Within HSE06 hybrid DFT, CePd2Al2In6 [C2/m] is found to have a computed band gap of 0.00 eV.